Simulation summary

Q: What does r2SCAN+rVV10 give for ordered TlGa0.5Al0.5Te2 (No. 121)?
A: The bulk elastic modulus is 29 GPa.